1. hexagonal ScInS2 [P63/mmc, hexagonal]: TM volume 21.9 Å³/atom
2. thortveitite (Sc2Si2O7), -0.5% strain applied along the [001] axis: PBEsol lowest optical phonon at the zone centre (negative if imaginary) 135.9 cm⁻¹, mean electronic relative permittivity 3.598, long-wavelength refractive index (mean over directions) 1.897; vs observed: unstrained Sc2Si2O7 (C2/m): refractive index = 1.785 (at 589 nm, middle principal value)
3. trigonal Mg3Cu3S4Te2 [P3m1, trigonal]: MACE-MPA-0 (machine-learned potential) bulk modulus 44 GPa
4. Sc4B2SbTe [P-6m2]: PBEsol (remark: without LO-TO splitting) top optical phonon 524 cm-1